compound & symmetry & system & theory & defect formation energy [eV] \\
\hline
ZnIn2Se4 & I-4 & neutral In vacancy (site 2 of 2), under -1% of biaxial strain in the (001) plane, 35-atom cell, from the pure elements & PBE & 3.18 \\